CaPd2Ge2 (I4/mmm, No. 139), (1 0 0) slab, slab thickness = 8.5 Å | MS2 (remark: doubtful: it includes the strain energy of another functional's geometry) | surface energy γ: 1.16 J/m^2